compound, space group, system, functional, remark, result
monoclinic polymorph of ZrO2 (space group P21/c), -, "clamped to the polar phase's (011) plane at +1% biaxial strain, in its own lowest orientation", LDA, not checked against measurements, "energy difference from the polar Pca2_1 film, E − E_film(Pca2_1) 75.6 meV per formula unit"
cubic yttrium sesquioxide, Ia-3, "oxygen self-interstitial, net spin 0 μB at charge +2 and 1 μB at charge +1", DD-r2SCAN, such values missed their lab check, "relaxation energy in charge state +1, from the equilibrium geometry of charge state +2 4.64 eV"
Mo2C (molybdenum hemicarbide), Pbcn, "vacancy-assisted zinc migration, on Mo's site, paired with a vacancy of Mo, axes a < c < b, rich limits set by the pure elements or spontaneous vacancies, ignoring other compounds", RPBE on r2SCAN geometries, the same calculation in r2SCAN missed its lab check; diffusion in real samples may be far faster, Mo-rich activation energy for diffusion via equilibrium vacancies 4.99 eV; C-rich activation energy for diffusion via equilibrium vacancies 4.71 eV
amorphous In-Ga-Zn oxide (In:Ga:Zn = 3:2:1), -, "O atom (bonded to 2 In and 1 Ga; 3.34 Å from the defect) at an O vacancy holding one H (charge +1; as H on metal; the missing O was bonded to 2 In and 1 Ga; nearest metals Ga at 1.8 Å, In at 2.2 Å, In at 2.3 Å, In at 3.6 Å and Ga at 3.7 Å)", r²SCAN, such values missed their lab check; a learned potential made the glass, C_Q(¹⁷O) -3.61 MHz; quadrupolar asymmetry parameter ηQ 0.81
additional magnesium atom in the amorphous Na2Si2O5 matrix, -, "charge +2, mean over cells", HSE06 on r2SCAN geometries, not checked against measurements; a learned potential made the glass; a lower path may be missing, overall barrier to travel 10 Å from the most stable position 2.94 eV
a 2-atom Nb cluster on β-Si3N4(10-10) with 4.5 NH2 and 4.5 NH per nm², -, "lowest form found, unreacted with the surface", PBEsol, the same calculation in r2SCAN+rVV10 missed its lab check; may include a change of the surface itself; rests on an intact structure that is metastable against reacting with the surface; the program warned about an electronic state, "average binding energy per atom of the supported cluster, free-atom reference (positive = bound) 3.81 eV"
bare Mo(110), -, "C atom (bonded to 3 H and Pt, and to Mo of the surface; one of 2 alike) of intact adsorbed Pt(MeCp)Me3, coverage 0.89 per nm²", r2SCAN+rVV10, "partly dissociated, with a bond stretched by over 18%", smallest bonded C–H distance 1.09 Å; longest C-H bond distance 1.15 Å; d_C-Pt 2.11 Å; r(C_ads–Mo_surf) 2.50 Å; height above the topmost non-hydrogen atom of the adsorbate-free surface 2.6 Å
one Zn atom adsorbed on θ-TaN(0001) with NH occupying every site of the next N layer, -, unreacted with the surface, RPBE, the same calculation in r2SCAN+rVV10 missed its lab check; an idealized termination, "−E_ads, relative to the free atom (positive for stable adsorption) 0.00 eV"